Computed values

| Formula | System | Functional | Remark | Result |
|---|---|---|---|---|
| amorphous In-Zn oxide (In:Zn = 1:2) | O atom (bonded to 1 In and 3 Zn; 3.54 Å from the defect) at interstitial H (charge +1; as a hydroxyl; nearest metals Zn at 2.4 Å, Zn at 2.5 Å, Zn at 2.6 Å, Zn at 2.7 Å and In at 2.7 Å) | HSE06 on r2SCAN geometries | such values missed their lab check; a learned potential made the glass | oxygen-17 quadrupolar coupling C_Q -1.70 MHz |
| an extra Li atom in amorphous W36Si14N50 | relaxed from the largest voids, mean over sites | PBEsol on r2SCAN geometries | the same calculation in r2SCAN missed its lab check; a learned potential made the glass; an estimate, as the glass settled further at some sites; single hops understate the barrier to diffusion | transition-state solution energy for the easiest hop, relative to bulk lithium -0.46 eV |
| substitutional C at the Si site near the interface between SiO2 and the polar faces of 4H-SiC | 2.3 Å deep in a-SiO2 on C-face 4H-SiC (000-1), interface 2, 4 O neighbours | HSE06 | one site in one model; one charge is only metastable; includes a wider rearrangement of the stack; this method missed its lab check | position of the +1/0 charge transition level relative to the valence-band maximum of 4H-SiC -0.11 eV; +1/0 transition level below the CBM of 4H-SiC 3.25 eV; +1/0 trap level above the valence band edge of amorphous SiO2 2.15 eV; separation between the amorphous SiO2 conduction-band edge and the +1/0 trap level, EC − Et 5.32 eV |
| rutile tin(IV) oxide | Al on the Sn site, charge state 0, 1 unpaired electron, defect density 1e20 cm⁻³, isotropic average | PBEsol (partly with r2SCAN force constants) + T-matrix and Boltzmann transport | the same calculation in r2SCAN missed its lab check; leaves out scattering by the defect's spin or reorientation; sensitive to a small gap between the defect's levels | lattice thermal conductivity suppression (1 − κL/κL,0) at 300 K 30 %; excess thermal resistivity at 300 K 11 m K/kW |